Ru3NiCu3 [Fmm2] by PBEsol => a 3.732 angstrom, cell length b 3.731 angstrom, c-axis lattice parameter 24.55 angstrom, calculated density 10.73 g cm⁻³, average nearest-neighbor distance 2.511 angstrom, mean nearest-neighbour (NN) distance of ruthenium for a coordination number of 12 2.604 angstrom